First-principles data

Zr3S3Se2Te (Cm) by HSE06+D3 => V/N 25.9 Å3/atom